Relaxed structures from a DFT study of MeSH adsorbed on bare monoclinic HfO2(-111)

They can include metastable forms and reference structures, such as a clean host or a free molecule. Learned potentials proposed many of the starting structures, and made any amorphous part.

A slab (CH4Hf36O72S), relaxed in r2SCAN+rVV10 with the first 36 atoms held:
114
Lattice="11.8704 0 0 -4.9449 11.0328 0 0 0 30" pbc="T T F"
O 7.925 3.174 5
O 2.319 6.852 5
O -3.286 10.529 5
O 10.59 0.415 5.448
O 4.985 4.093 5.448
O -0.62 7.771 5.448
O 4.385 0.5 5.553
O -1.22 4.177 5.553
O 5.045 7.855 5.553
O 8.164 0.628 5.949
Hf 9.442 2.306 5.904
O 2.559 4.306 5.949
Hf 3.837 5.984 5.904
O -3.046 7.983 5.949
Hf -1.768 9.662 5.904
O 1.771 1.988 6.135
O 8.036 5.665 6.135
O 2.431 9.343 6.135
Hf 3.791 2.556 6.16
Hf -1.815 6.234 6.16
Hf 4.451 9.911 6.16
Hf 6.25 0.095 6.445
Hf 0.579 0.316 6.425
Hf 0.645 3.773 6.445
Hf 6.844 3.994 6.425
Hf 6.91 7.45 6.445
Hf 1.239 7.671 6.425
O 5.826 2.099 6.943
O 0.221 5.776 6.943
O 6.486 9.454 6.943
O -0.571 2.208 7.154
O 5.695 5.886 7.154
O 0.089 9.564 7.154
O 8.513 3.061 7.492
O 2.908 6.738 7.492
O -2.697 10.416 7.492
O 3.735 2.903 8.133
O -1.867 6.571 8.132
O 4.402 10.255 8.129
O 6.635 0.181 8.496
O 1.037 3.859 8.5
O 7.299 7.537 8.495
O 0.228 0.265 8.736
O 6.492 3.945 8.733
O 0.884 7.616 8.735
Hf 5.474 2.033 9.046
Hf -0.114 5.697 9.033
Hf 6.148 9.378 9.032
O 4.21 0.428 9.187
O -1.391 4.11 9.187
O 4.87 7.79 9.176
Hf -0.281 2.245 9.273
Hf 5.975 5.92 9.271
Hf 0.374 9.599 9.269
Hf 8.542 3.538 9.495
Hf 2.933 7.221 9.495
Hf -2.671 10.896 9.501
O 9.65 1.671 9.583
O 4.043 5.356 9.594
O -1.567 9.025 9.579
Hf 8.372 0.078 9.733
Hf -2.836 7.436 9.738
Hf 2.786 3.747 9.767
O 8.024 5.517 10.047
O 2.419 9.2 10.033
O 1.762 1.841 10.053
O 7.23 1.918 10.263
O 1.618 5.594 10.283
O -3.992 9.271 10.279
O -1.094 6.555 10.648
O 5.173 10.227 10.648
O 4.504 2.866 10.656
O -0.25 2.744 11.279
O 6.022 6.461 11.27
O 0.403 10.089 11.277
O 8.845 3.578 11.614
O 3.214 7.274 11.61
O -2.387 10.919 11.613
O 8.031 0.009 11.823
O -3.179 7.362 11.833
O 2.44 3.69 11.872
Hf 1.413 1.788 12.346
Hf 7.603 2.01 12.306
Hf 7.679 5.46 12.307
Hf 1.992 5.704 12.328
Hf 2.065 9.154 12.341
Hf -3.604 9.364 12.329
O 6.478 3.805 12.481
O 0.212 0.12 12.612
Hf -1.15 6.905 12.616
O 0.866 7.485 12.623
Hf 5.123 10.588 12.614
Hf 4.458 3.229 12.702
O 5.705 1.483 12.847
Hf 5.057 7.171 12.848
Hf -1.186 3.479 12.867
O 0.083 5.166 12.857
O 6.366 8.834 12.882
Hf -0.534 10.835 12.865
O 9.469 1.606 13.22
O 3.84 5.359 13.23
O -1.74 8.962 13.226
O 3.259 1.647 13.327
O -2.356 5.366 13.33
O 3.926 9.05 13.321
O 0.322 2.597 13.773
O 6.545 6.21 13.779
O 0.988 9.969 13.775
H 5.799 4.879 14.866
H 7.456 3.06 14.992
S 5.166 3.746 15.324
H 6.417 1.716 15.543
C 6.654 2.77 15.676
H 6.988 2.952 16.695

A slab (CH4Hf36O72S), relaxed in r2SCAN+rVV10 with the first 36 atoms held:
114
Lattice="11.8704 0 0 -4.9449 11.0328 0 0 0 30" pbc="T T F"
O 7.925 3.174 5
O 2.319 6.852 5
O -3.286 10.529 5
O 10.59 0.415 5.448
O 4.985 4.093 5.448
O -0.62 7.771 5.448
O 4.385 0.5 5.553
O -1.22 4.177 5.553
O 5.045 7.855 5.553
O 8.164 0.628 5.949
Hf 9.442 2.306 5.904
O 2.559 4.306 5.949
Hf 3.837 5.984 5.904
O -3.046 7.983 5.949
Hf -1.768 9.662 5.904
O 1.771 1.988 6.135
O 8.036 5.665 6.135
O 2.431 9.343 6.135
Hf 3.791 2.556 6.16
Hf -1.815 6.234 6.16
Hf 4.451 9.911 6.16
Hf 6.25 0.095 6.445
Hf 0.579 0.316 6.425
Hf 0.645 3.773 6.445
Hf 6.844 3.994 6.425
Hf 6.91 7.45 6.445
Hf 1.239 7.671 6.425
O 5.826 2.099 6.943
O 0.221 5.776 6.943
O 6.486 9.454 6.943
O -0.571 2.208 7.154
O 5.695 5.886 7.154
O 0.089 9.564 7.154
O 8.513 3.061 7.492
O 2.908 6.738 7.492
O -2.697 10.416 7.492
O 3.734 2.897 8.133
O -1.87 6.566 8.132
O 4.401 10.253 8.129
O 6.634 0.182 8.497
O 1.036 3.857 8.499
O 7.298 7.536 8.496
O 0.228 0.264 8.735
O 6.492 3.944 8.732
O 0.883 7.615 8.734
Hf 5.475 2.032 9.046
Hf -0.115 5.697 9.032
Hf 6.148 9.379 9.032
O 4.212 0.428 9.198
O -1.39 4.108 9.194
O 4.872 7.789 9.185
Hf -0.281 2.243 9.274
Hf 5.976 5.917 9.272
Hf 0.373 9.596 9.27
Hf 8.541 3.538 9.496
Hf 2.933 7.22 9.494
Hf -2.671 10.893 9.501
O 9.65 1.67 9.58
O 4.039 5.356 9.585
O -1.571 9.023 9.574
Hf 8.372 0.078 9.733
Hf -2.838 7.432 9.74
Hf 2.785 3.747 9.765
O 8.022 5.514 10.05
O 2.42 9.199 10.029
O 1.761 1.839 10.055
O 7.231 1.919 10.265
O 1.617 5.591 10.28
O -3.992 9.271 10.28
O -1.093 6.557 10.648
O 5.175 10.231 10.646
O 4.511 2.881 10.654
O -0.256 2.732 11.285
O 6.011 6.429 11.277
O 0.392 10.058 11.28
O 8.835 3.574 11.617
O 3.208 7.271 11.607
O -2.389 10.92 11.619
O 8.029 0.001 11.823
O -3.184 7.357 11.834
O 2.439 3.683 11.869
Hf 1.409 1.784 12.35
Hf 7.604 2.004 12.31
Hf 7.672 5.457 12.327
Hf 1.987 5.7 12.323
Hf 2.063 9.146 12.34
Hf -3.606 9.36 12.33
O 0.212 0.115 12.627
O 6.486 3.791 12.559
Hf -1.153 6.902 12.617
O 0.866 7.476 12.637
Hf 5.12 10.582 12.614
Hf 4.453 3.215 12.7
O 5.69 1.46 12.785
Hf -1.192 3.473 12.872
O 0.079 5.157 12.854
Hf 5.053 7.164 12.852
O 6.36 8.828 12.866
Hf -0.533 10.827 12.866
O 9.47 1.598 13.217
O 3.825 5.357 13.235
O -1.746 8.953 13.23
O 3.253 1.652 13.348
O -2.356 5.364 13.331
O 3.924 9.043 13.324
O 0.324 2.599 13.781
O 6.542 6.226 13.786
O 0.986 9.961 13.773
H 5.807 4.759 14.957
S 5.306 3.538 15.311
H 3.329 4.852 15.686
C 3.85 4.079 16.246
H 3.204 3.21 16.355
H 4.149 4.442 17.227

A slab (CH4Hf36O72S), relaxed in r2SCAN+rVV10 with the first 36 atoms held:
114
Lattice="11.8704 0 0 -4.9449 11.0328 0 0 0 30" pbc="T T F"
O 7.925 3.174 5
O 2.319 6.852 5
O -3.286 10.529 5
O 10.59 0.415 5.448
O 4.985 4.093 5.448
O -0.62 7.771 5.448
O 4.385 0.5 5.553
O -1.22 4.177 5.553
O 5.045 7.855 5.553
O 8.164 0.628 5.949
Hf 9.442 2.306 5.904
O 2.559 4.306 5.949
Hf 3.837 5.984 5.904
O -3.046 7.983 5.949
Hf -1.768 9.662 5.904
O 1.771 1.988 6.135
O 8.036 5.665 6.135
O 2.431 9.343 6.135
Hf 3.791 2.556 6.16
Hf -1.815 6.234 6.16
Hf 4.451 9.911 6.16
Hf 6.25 0.095 6.445
Hf 0.579 0.316 6.425
Hf 0.645 3.773 6.445
Hf 6.844 3.994 6.425
Hf 6.91 7.45 6.445
Hf 1.239 7.671 6.425
O 5.826 2.099 6.943
O 0.221 5.776 6.943
O 6.486 9.454 6.943
O -0.571 2.208 7.154
O 5.695 5.886 7.154
O 0.089 9.564 7.154
O 8.513 3.061 7.492
O 2.908 6.738 7.492
O -2.697 10.416 7.492
O 3.737 2.903 8.132
O -1.867 6.577 8.123
O 4.398 10.248 8.131
O 6.64 0.181 8.496
O 1.035 3.854 8.496
O 7.293 7.539 8.494
O 0.229 0.266 8.732
O 6.49 3.941 8.733
O 0.886 7.62 8.734
Hf 5.483 2.026 9.03
Hf -0.109 5.698 9.034
Hf 6.144 9.377 9.032
O 4.211 0.432 9.176
O -1.387 4.104 9.19
O 4.871 7.785 9.204
Hf -0.284 2.24 9.273
Hf 5.979 5.919 9.274
Hf 0.374 9.597 9.272
Hf 8.542 3.541 9.496
Hf 2.927 7.201 9.509
Hf -2.669 10.901 9.498
O 9.644 1.67 9.575
O 4.045 5.348 9.586
O -1.561 9.03 9.595
Hf 8.374 0.081 9.738
Hf -2.841 7.434 9.728
Hf 2.76 3.765 9.755
O 8.028 5.517 10.036
O 2.427 9.186 10.048
O 1.766 1.843 10.052
O 7.223 1.921 10.278
O 1.618 5.597 10.278
O -3.988 9.282 10.275
O 4.512 2.875 10.645
O -1.123 6.538 10.616
O 5.182 10.244 10.645
O -0.259 2.71 11.284
O 6.027 6.419 11.279
O 0.427 10.143 11.267
O 8.84 3.573 11.614
O 3.231 7.239 11.649
O -2.375 10.933 11.621
O 8.041 0.006 11.829
O 2.424 3.697 11.848
O -3.174 7.367 11.824
Hf 7.621 2.007 12.327
Hf 7.687 5.464 12.342
Hf 2.083 9.141 12.313
Hf -3.594 9.371 12.324
Hf 1.419 1.796 12.353
Hf 2.018 5.696 12.397
O 0.833 7.505 12.456
O 0.229 0.125 12.649
Hf 4.484 3.224 12.609
O 6.502 3.79 12.614
Hf -1.15 6.909 12.573
Hf 5.131 10.584 12.614
O 0.072 5.168 12.79
O 6.367 8.839 12.841
O 5.723 1.471 12.88
Hf -1.186 3.485 12.859
Hf 5.099 7.153 12.87
Hf -0.517 10.835 12.863
O 9.481 1.606 13.228
O 3.967 5.231 13.181
O -1.734 8.965 13.225
O 3.278 1.686 13.331
O -2.337 5.365 13.334
O 3.934 9.05 13.32
O 0.343 2.638 13.782
O 6.617 6.285 13.776
O 0.976 9.901 13.772
S 2.057 6.386 15.109
H 0.309 7.955 15.082
H -0.351 6.269 15.178
H 1.957 5.112 15.534
C 0.401 6.969 15.548
H 0.309 7.068 16.627

A slab (CH4Hf36O72S), relaxed in r2SCAN+rVV10 with the first 36 atoms held:
114
Lattice="11.8704 0 0 -4.9449 11.0328 0 0 0 30" pbc="T T F"
O 7.925 3.174 5
O 2.319 6.852 5
O -3.286 10.529 5
O 10.59 0.415 5.448
O 4.985 4.093 5.448
O -0.62 7.771 5.448
O 4.385 0.5 5.553
O -1.22 4.177 5.553
O 5.045 7.855 5.553
O 8.164 0.628 5.949
Hf 9.442 2.306 5.904
O 2.559 4.306 5.949
Hf 3.837 5.984 5.904
O -3.046 7.983 5.949
Hf -1.768 9.662 5.904
O 1.771 1.988 6.135
O 8.036 5.665 6.135
O 2.431 9.343 6.135
Hf 3.791 2.556 6.16
Hf -1.815 6.234 6.16
Hf 4.451 9.911 6.16
Hf 6.25 0.095 6.445
Hf 0.579 0.316 6.425
Hf 0.645 3.773 6.445
Hf 6.844 3.994 6.425
Hf 6.91 7.45 6.445
Hf 1.239 7.671 6.425
O 5.826 2.099 6.943
O 0.221 5.776 6.943
O 6.486 9.454 6.943
O -0.571 2.208 7.154
O 5.695 5.886 7.154
O 0.089 9.564 7.154
O 8.513 3.061 7.492
O 2.908 6.738 7.492
O -2.697 10.416 7.492
O 3.731 2.883 8.126
O -1.872 6.558 8.134
O 4.392 10.248 8.133
O 6.635 0.17 8.497
O 1.025 3.861 8.494
O 7.296 7.53 8.499
O 0.226 0.26 8.733
O 6.492 3.942 8.728
O 0.89 7.617 8.73
Hf 5.497 2.022 9.037
Hf -0.123 5.696 9.034
Hf 6.142 9.38 9.03
O 4.226 0.426 9.238
O -1.393 4.106 9.222
O 4.879 7.785 9.21
Hf -0.284 2.237 9.271
Hf 5.979 5.913 9.275
Hf 0.373 9.585 9.273
Hf 8.53 3.52 9.511
Hf 2.935 7.216 9.495
O -1.578 9.018 9.548
Hf -2.671 10.887 9.495
O 9.651 1.668 9.576
O 4.03 5.359 9.561
Hf 2.764 3.76 9.731
Hf -2.84 7.425 9.745
Hf 8.365 0.089 9.756
O 1.77 1.834 10.037
O 8.027 5.502 10.057
O 2.427 9.195 10.058
O 7.226 1.918 10.272
O 1.615 5.601 10.281
O -3.99 9.268 10.28
O 4.516 2.938 10.605
O -1.075 6.579 10.649
O 5.175 10.243 10.639
O -0.239 2.719 11.277
O 5.993 6.357 11.296
O 0.365 9.938 11.3
O 3.207 7.254 11.624
O -2.381 10.911 11.614
O 8.797 3.55 11.655
O 2.433 3.675 11.827
O -3.181 7.34 11.835
O 3.073 11.027 11.851
Hf 1.411 1.777 12.348
Hf 2.006 5.682 12.336
Hf 2.085 9.119 12.344
Hf -3.6 9.342 12.331
Hf 7.612 1.991 12.417
Hf 7.672 5.437 12.357
O 0.238 0.096 12.642
O 5.614 1.429 12.57
Hf 4.456 3.201 12.576
Hf -1.138 6.89 12.622
Hf 5.14 10.566 12.605
O 6.466 3.764 12.697
O 0.893 7.466 12.729
O 0.091 5.144 12.808
O 6.362 8.807 12.827
Hf -0.552 10.816 12.826
Hf -1.177 3.458 12.859
Hf 5.076 7.132 12.882
O 9.592 1.553 13.136
O 3.86 5.285 13.23
O -1.741 8.942 13.235
O 3.263 1.673 13.343
O -2.333 5.354 13.329
O 3.929 9.032 13.34
O 0.347 2.608 13.774
O 6.593 6.264 13.788
O 1.024 10.049 13.796
H 6.823 0.274 14.704
S 7.368 1.496 15.122
H 4.968 1.869 15.133
H 5.912 3.343 15.504
C 5.822 2.27 15.678
H 5.684 2.087 16.741

A slab (CH4Hf36O72S), relaxed in r2SCAN+rVV10 with the first 36 atoms held:
114
Lattice="11.8704 0 0 -4.9449 11.0328 0 0 0 30" pbc="T T F"
O 7.925 3.174 5
O 2.319 6.852 5
O -3.286 10.529 5
O 10.59 0.415 5.448
O 4.985 4.093 5.448
O -0.62 7.771 5.448
O 4.385 0.5 5.553
O -1.22 4.177 5.553
O 5.045 7.855 5.553
O 8.164 0.628 5.949
Hf 9.442 2.306 5.904
O 2.559 4.306 5.949
Hf 3.837 5.984 5.904
O -3.046 7.983 5.949
Hf -1.768 9.662 5.904
O 1.771 1.988 6.135
O 8.036 5.665 6.135
O 2.431 9.343 6.135
Hf 3.791 2.556 6.16
Hf -1.815 6.234 6.16
Hf 4.451 9.911 6.16
Hf 6.25 0.095 6.445
Hf 0.579 0.316 6.425
Hf 0.645 3.773 6.445
Hf 6.844 3.994 6.425
Hf 6.91 7.45 6.445
Hf 1.239 7.671 6.425
O 5.826 2.099 6.943
O 0.221 5.776 6.943
O 6.486 9.454 6.943
O -0.571 2.208 7.154
O 5.695 5.886 7.154
O 0.089 9.564 7.154
O 8.513 3.061 7.492
O 2.908 6.738 7.492
O -2.697 10.416 7.492
O 3.735 2.894 8.131
O -1.871 6.581 8.134
O 4.402 10.27 8.118
O 6.635 0.188 8.493
O 1.036 3.852 8.501
O 7.301 7.531 8.496
O 0.228 0.274 8.734
O 6.495 3.948 8.726
O 0.887 7.622 8.735
Hf 5.483 2.022 9.029
Hf -0.123 5.71 9.028
Hf 6.163 9.376 9.037
O 4.212 0.431 9.194
O -1.39 4.107 9.185
O 4.875 7.783 9.165
Hf -0.285 2.244 9.291
Hf 5.98 5.924 9.27
Hf 0.375 9.605 9.28
Hf 8.537 3.552 9.486
Hf 2.938 7.225 9.496
Hf -2.681 10.866 9.497
O 9.657 1.678 9.614
O 4.039 5.351 9.58
O -1.553 9.026 9.584
Hf 8.371 0.079 9.722
Hf 2.77 3.766 9.739
Hf -2.85 7.457 9.767
O 2.418 9.201 10.04
O 1.778 1.824 10.07
O 8.029 5.525 10.053
O 7.227 1.937 10.273
O 1.617 5.598 10.276
O -3.978 9.283 10.267
O 4.528 2.897 10.635
O -1.094 6.553 10.645
O 5.105 10.176 10.601
O -0.193 2.812 11.301
O 6.007 6.429 11.272
O 0.431 10.128 11.287
O 8.868 3.586 11.602
O 3.236 7.25 11.607
O -2.345 10.938 11.625
O 8.053 0.028 11.832
O 2.431 3.672 11.83
O -3.179 7.397 11.861
O 0.118 0.205 12.25
Hf 1.518 1.698 12.27
Hf 7.623 2.018 12.321
Hf 7.673 5.517 12.344
Hf 2.018 5.676 12.324
Hf 2.085 9.143 12.339
Hf -3.565 9.413 12.459
Hf 4.503 3.267 12.595
O 6.521 3.822 12.596
Hf -1.111 6.912 12.603
O 0.906 7.459 12.61
Hf 5.127 10.59 12.551
Hf -1.254 3.521 12.796
O 6.344 8.875 12.779
O 5.747 1.502 12.878
O 0.124 5.122 12.894
Hf 5.077 7.199 12.855
Hf -0.497 10.834 12.9
O -1.581 8.898 13.123
O 9.508 1.662 13.226
O 3.883 5.288 13.212
O 3.34 1.74 13.277
O -2.327 5.358 13.305
O 3.928 9.042 13.316
O 6.595 6.324 13.768
O 1.029 9.96 13.782
O 0.335 2.579 13.858
H 0.29 1.907 14.555
S -3.549 10.753 14.682
H -1.495 9.687 15.429
H 3.524 0.445 15.564
C -2.048 10.588 15.694
H -2.323 10.534 16.746
